First-principles data

K3Au5Cd2 (#65)
functional: r2SCAN
crystal density: 7.85 g/cc
E_compound − E_competing phases: 44 meV atom⁻¹
energy of cohesion: 2.47 eV atom⁻¹
DOS at E_F: 0.31 per eV per atom

Mg3CuAl5 (P-3m1)
functional: r2SCAN
crystal density: 2.87 g/cc
energy of cohesion: 3.06 eV atom⁻¹
DOS at E_F: 0.367 per eV per atom

Er7Ni2Te2 (#44)
functional: r2SCAN
crystal density: 9.18 g/cc
DOS at E_F: 0.68 per eV per atom

TiReSi (#189)
functional: r2SCAN
crystal density: 10.17 g/cc
E_compound − E_competing phases: -223 meV atom⁻¹
energy of cohesion: 6.42 eV atom⁻¹
DOS at E_F: 0.21 per eV per atom

NaAg3O2 (#72)
functional: r2SCAN
crystal density: 6.61 g/cc
E_compound − E_competing phases: -25 meV atom⁻¹
energy of cohesion: 3.13 eV atom⁻¹

Cs2ZrF6 (#225)
functional: r2SCAN
crystal density: 3.97 g/cc
E_compound − E_competing phases: 35 meV atom⁻¹
energy of cohesion: 5.03 eV atom⁻¹

Cs2Pt3Se4 (Fmmm)
functional: r2SCAN+rVV10
crystal density: 7.55 g/cc
E_compound − E_competing phases: -9 meV atom⁻¹
energy of cohesion: 4.23 eV atom⁻¹

HgRh2S4 (Fd-3m)
functional: r2SCAN
crystal density: 6.67 g/cc
E_compound − E_competing phases: -26 meV atom⁻¹
energy of cohesion: 3.85 eV atom⁻¹

P4S (Pmmn)
functional: r2SCAN+rVV10
crystal density: 2.33 g/cc
E_compound − E_competing phases: -4 meV atom⁻¹
energy of cohesion: 3.53 eV atom⁻¹

TaVH3 (#129)
functional: r2SCAN
crystal density: 9.96 g/cc
E_compound − E_competing phases: 41 meV atom⁻¹
energy of cohesion: 4.14 eV atom⁻¹
DOS at E_F: 0.29 per eV per atom

Y2PBr2 (P-3m1)
functional: optB86b-vdW
crystal density: 4.61 g/cc
E_compound − E_competing phases: -79 meV atom⁻¹
DOS at E_F: 0.26 per eV per atom

thortveitite-type In2Ge2O7 (C2/m)
functional: r2SCAN+rVV10
crystal density: 5.71 g/cc
E_compound − E_competing phases: 33 meV atom⁻¹
energy of cohesion: 4.92 eV atom⁻¹

Rb2Bi2Cl5F3 (#38)
functional: r2SCAN+rVV10
crystal density: 4.79 g/cc
E_compound − E_competing phases: 38 meV atom⁻¹
energy of cohesion: 3.41 eV atom⁻¹

Si2PF11 (#8)
functional: r2SCAN+rVV10
crystal density: 2.28 g/cc
E_compound − E_competing phases: 17 meV atom⁻¹
energy of cohesion: 4.78 eV atom⁻¹

KCO2(NO3) (P1)
functional: r2SCAN
crystal density: 1.86 g/cc
E_compound − E_competing phases: 27 meV atom⁻¹
energy of cohesion: 4.58 eV atom⁻¹

A15 V3Si (Pm-3n)
functional: r2SCAN
crystal density: 5.87 g/cc
energy of cohesion: 5.18 eV atom⁻¹
DOS at E_F: 1.21 per eV per atom
expt.: density 5.706 g/cm³ (X-ray)